Calculated properties

## elementary step BH3* → BH2* + H* on Cl-covered Mo(110) with 8.9 preadsorbed Cl atoms per nm², periodic surface cell of 1.12 square nanometres
RPBE//rev-vdW-DF2 results
ΔETS relative to the clean surface (gas-phase reference for both): 2.08 eV